Computed values

compound; symmetry; system; theory; remark; result
Al₃TiRh₆Ir₆; Fmm2; -; PBEsol; -; "aggregate compressional wave velocity VP 5.524 km/s; vt (polycrystal) 2.881 km/s; Debye temperature from elastic wave velocities 400.4 K"
(100)-oriented HgZrS₂ surface; C2/c; 12.4-Å-thick slab; BLYP; -; theoretical electronic band gap 0.00 eV
Sr2MgAu4Ge3; C222; -; PBEsol; -; electronic density of states near the Fermi level (within about 0.4 eV) 0.406 states/eV per atom
Ni₅Pu; P6/mmm; -; SOGGA; -; "electronic density of states near the Fermi level (within about 0.4 eV) 1.908 states/eV per atom; spin polarization near the Fermi level 71.12 %; maximum local spin moment 4.772 μB"
PtInAgO₄; Imma; Ga-for-In substitution (Ga(In)), 1 out of 4; r2SCAN; -; "theoretical maximum gap around the Fermi energy 0.944 eV; theoretical gap between the highest occupied and lowest unoccupied levels 0.944 eV"
TiPt4Se10; P-3m1; neutral Se-on-Pt antisite (site 2 of 2), 45-atom cell; rVV10; -; electronic density of states near the Fermi level (within about 0.4 eV) 0.339 states/eV per atom
GaY₂Si₂; -; thin (100)-oriented layer, ~8 Å thick, indexed on the ordered crystal's axes, outermost Y replaced by La; HSE06; -; theoretical electronic band gap 0.00 eV
Ti₂CF₂; -; neutral C-site vacancy (V(C)) in a sheet, 45-atom cell, chemical potentials of the pure elements; PBEsol; -; ΔEf 3.02 eV
LiMg3Rh4Zn4; Cm; -; HSE12+SOC; -; electronic density of states near the Fermi level (within about 0.4 eV) 0.234 states/eV per atom
ZnMgSr₄Sb₃As; Cm; -; PBEsol; -; heat of formation -0.91 eV atom⁻¹
SbGaSe2Te; -; I substituting for Se (2-fold site) in a sheet, 1 in 8; PBEsol; -; substitution energy -0.09 eV
CuZrSc₄; P4/mmm; neutral O interstitial (Oᵢ), 24-atom cell, chemical potentials of the pure elements; HSE06; doubtful: it includes the strain energy of another functional's geometry; ΔEf -6.11 eV